According to PW6B95-D3(BJ)//ωB97X-D3(BJ), the product complex of the gas-phase abstraction MoCp2Cl2 + H → MoCp2Cl + HCl (multiplicity: doublet) (remark: not checked against measurements) has a ΔH(298 K) relative to separated reactants of -170.3 kJ/mol. According to HSE06 on r2SCAN geometries, CuI in F-43m (in shear on (111) along [-1-12], other stresses relaxed) (remark: on a coarse k-mesh that may miss the band edges) has an E_g at the highest stress reached with r2SCAN of 2.36 eV. At the HSE level, a near-interfacial V_O center in the SiO₂ (amorphous)/β-Ga₂O₃(-201) stack (1.0 Å from interface 1 on the β-Ga₂O₃ side) (remark: one site in one model; a metastable level; this method missed its lab check) shows a (+1/0) CTL referenced to the VBM of β-Ga₂O₃ of 2.27 eV. At the r²SCAN level, an O atom (bonded to 3 Ga; 3.05 Å from the defect) at an O vacancy holding one H (charge -1; as H on metal; the missing O was bonded to 1 In and 2 Ga; nearest metals Ga at 1.7 Å, In at 1.8 Å, Ga at 2.2 Å, Ga at 3.2 Å and Ga at 3.3 Å) in amorphous indium-gallium oxide (1:5 In:Ga) (remark: such values missed their lab check; a learned potential made the glass; metals trap two of the electrons, and in HSE06 such forms are almost never as stable as charge +1) shows a NQCC C_Q for ¹⁷O of 6.66 MHz and an asymmetry parameter η of the electric field gradient tensor of 0.18. At the r2SCAN on r2SCAN+rVV10 geometries level, a Cl atom (in CH3AlCl; bonded to Al, and to Hf of the surface; accepting an H bond from O) of the adsorbed product of the step O-H* + AlMe2Cl → O-AlMeCl* + CH4 on surface-hydroxylated m-HfO₂(001) (7.6 OH_br/nm²) (surface concentration Γ = 0.95 nm⁻²) (remark: the product may have lower forms) shows a ground-state QTAIM charge of Cl of -0.78 e, a final-state Bader charge of Cl, including the core-hole charge of -0.02 e and a Bader electrons gained by the adsorbate upon core-hole creation (overestimates the charge transfer) of 0.20. At the rev-vdW-DF2 level, the reaction AlH2(N(CH3)3)* → AlH(N(CH3)3)* + H* on Al-terminated D023-ZrAl3(110) (remark: this method missed its lab check) shows a reaction barrier measured from the adsorbed reactant of 0.36 eV. At the B3LYP-D4/C-PCM level, the fifth transition state in the aqueous cleavage of the Si-Si bond of SiF2-Si on an edge of a ten-atom cage cut from silicon and capped with H, as on a (100) face (a cluster model of silicon) by NH2O⁻ (3 further explicit waters, etchant at 1 mol/L, associative path; at this point: H transfer) shows a Si–Si(leaving group) distance of 4.532 Å and an imaginary frequency (absolute value) of 1131 cm-1. According to ωB97X-D3(BJ), the pre-reactive complex for the protonolysis reaction Ti(NH₂)Cl₃ + NH₃ → Ti(NH₂)₂Cl₂ + HCl in the gas phase (total electron spin 0) has a H-Cl bond distance (bond that forms during the reaction) of 2.98 Å and a H-Cl MBO (bond formed on reaction) of 0.00.